crystal & case & method & remark & result \\
\hline
nitrogen incorporated in place of oxygen in a low-density amorphous InGaZnO$_4$ network (mass density 4.75 g/cm³) & at the oxygen position bound to zinc at 1.95, 2.00 and 2.05 Å and to indium at 2.06 Å before defect formation & HSE06 (relaxed in HSE06) & a learned potential made the glass; not checked against measurements, and a related check on crystals missed; the RPA puts such levels lower in energy; one site in one model & transition level below conduction band (+1/-1) 0.79 eV \\
amorphous SiO$_2$ with 4.1 OH/nm² & reaction O-H* + WCl5 → O-WCl4* + HCl, supercell area of 1.45 nm² & HSE06-D3(BJ)//r2SCAN+rVV10 & not checked against measurements; one patch of a glass that a learned potential made; the slab has a lower form & reaction energy (from the separated reactants to the adsorbed products) -0.64 eV; reaction energy (from the separated reactants to the separated products) -0.64 eV; reaction energy (from the separated reactants to the separated products, with the surface annealed) -0.77 eV; desorption energy of the gaseous product 0.00 eV \\